rev-vdW-DF2 gives the cleavage of adsorbed CNH₂ into NH₂* and C* at the CsCl-type RuSi(110) surface terminated by Ru and Si atoms (remark: not checked against measurements) a reaction energy at infinite separation of the adsorbed species of 0.41 eV.